First-principles data

* the aqueous oxidation of the Si-Si bond of SiH3-SiH3 (a cluster model of silicon) by H2O2 with HF, 3 further explicit waters, etchant at 1 mol/L, its parts already together, one-step oxidation: r2SCAN-D4/SMD//B3LYP-D4 (remark: this method missed its lab check) Gibbs energy barrier at 25 °C (largest rise from the reactants or any minimum reached first) 85.9 kJ/mol, log10 of the Eyring rate per bond in s⁻¹ (25 °C, 1 mol/L of preassociated etchant) -2.3
* aq. ClO⁻ oxidation of Si(SiH₃)₂(OH)-SiH₃ (Si-Si bond, Si cluster model), extra explicit H2O: 3, etchant: 1 mol/L, reaction type: multistep oxidation: LC-ωPBE-D3(BJ)/SMD//B3LYP-D4 (remark: this method missed its lab check) Gibbs energy barrier at 25 °C (largest rise from the reactants or any minimum reached first) 65.6 kJ/mol, log10 of the Eyring rate per bond in s⁻¹ (25 °C, 1 mol/L of etchant) 1.3